DFT results

Compound & Theory & Shortest bond from adsorbate Cl to surface Mo [Å] \\
\hline
atomic Cl on Mo(110) & rev-vdW-DF2 & 2.49 \\